Calculated properties

| Compound | Space group | Functional | Result |
|---|---|---|---|
| Ba3Zn2Ga4 | P-6m2, #187 | r2SCAN meta-GGA | average Bader volume of Ba 30.3 Å³; average Bader volume of Zn 26.5 Å³; average Bader volume of Ga 28.6 Å³ |
| Cm2BrCl5 | Pm, #6 | r²SCAN+rVV10 | average Bader volume of Cm 18.2 Å³; average Bader volume of Br 31.0 Å³; average Bader volume of Cl 25.9 Å³ |
| BaSb2Te4 | Fdd2, #43 | r²SCAN+rVV10 | average Bader volume of Ba 28.4 Å³; average Bader volume of Sb 28.4 Å³; average Bader volume of Te 42.4 Å³ |
| K2YBiTe4 | P2/m, #10 | r²SCAN+rVV10 | average Bader volume of K 22.5 Å³; average Bader volume of Y 16.7 Å³; average Bader volume of Bi 26.3 Å³; average Bader volume of Te 49.4 Å³ |